First-principles data

Within r2SCAN+D4, cubic perovskite BiAlO$_{3}$ (Pm-3m) (at 2.5 gigapascals) (remark: doubtful: it includes the strain energy of another functional's geometry) is found to have an enthalpy relative to the R3c structure of 58.17 meV/atom. BiScO$_{3}$ (P4mm) (at 5 gigapascals) was studied in PBE (remark: doubtful: it includes the strain energy of another functional's geometry), where its enthalpy relative to the R3c structure equals 106.6 meV/atom. MgPbO$_{3}$ (Pnma) (at 5 gigapascals) was studied in PBEsol+SOC (remark: doubtful: it includes the strain energy of another functional's geometry), where its enthalpy relative to the R3c structure equals 105.6 meV/atom.